{"compound": "CdZr₄N₃", "space_group": "P6₃/mmc, hexagonal", "system": "(101̄2) slab", "method": "r2SCAN", "work function [eV]": 3.1}